DFT results

At the DFT-r2SCAN level, a palladium-on-nitrogen substitution (Pd(N)) in Nb₄N₃ (I4/mmm) (energetically preferred site among the inequivalent ones) shows a Bader charge of Pd of -1.31 e, a magnetic moment of Pd of 0 μB, a relaxation volume of 14.9 Å³, a shortest Pd-Nb distance of 2.43 Å and a shortest Pd-N distance of 3.09 Å.
At the DFT-r2SCAN level, Pd on Nb's site in amorphous NbN (mean over sites) (remark: a learned potential made the glass) shows a Bader charge of Pd of -0.10 e, a Bader volume of Pd of 16.6 Å³, a magnetic moment of Pd of 0 μB and a distance from Pd to its nearest atom of 2.13 Å.
At the DFT-r2SCAN level, vacancy-mediated palladium diffusion in moly disilicide (I4/mmm) (Mo-site substitutional–vacancy pair, vacancy also on the Mo site) shows a Bader charge of Pd (in the lowest state) of -0.64 e, a magnetic moment of Pd (in the lowest state) of 0 μB, a relaxation volume (in the lowest state) of -1.0 Å³, a shortest Pd-Si distance (in the lowest state) of 2.58 Å and a shortest Pd-Mo distance (in the lowest state) of 3.16 Å.
According to DFT-r2SCAN, vacancy-mediated palladium diffusion in TiTaN₂ (I4₁/amd) (alloy with ordered site occupancy, diffusing atom at a N lattice site, forming a pair with a missing N atom) has a Bader charge of Pd (in the lowest state) of -1.15 e, a magnetic moment of Pd (in the lowest state) of 0 μB, a relaxation volume (in the lowest state) of 11.3 Å³, a shortest Pd-Ti distance (in the lowest state) of 2.32 Å, a shortest Pd-Ta distance (in the lowest state) of 2.47 Å and a shortest Pd-N distance (in the lowest state) of 2.91 Å.